crystal & symmetry & method & result \\
\hline
Ba2Zn2As2O & P-6m2 & r2SCAN with independent particles and r2SCAN's gap, where absorption reaches 1 per μm & photon energy at which absorption reaches 1 per μm 1.05 eV \\
lithium metaphosphate (LiPO3) & No. 9 & hybrid DFT (HSE06) & calculated least direct gap 7.69 eV \\
K2PdF4 & C2/m & rev-vdW-DF2 & net magnetic moment 0.00 μB per atom \\
Ti2B2N & R-3m & DFT (r2SCAN) & density 4.88 g/cm³; energy above competing phases 72 meV/atom; cohesive energy 6.68 eV/atom; states at Fermi level 0.34 per eV per atom \\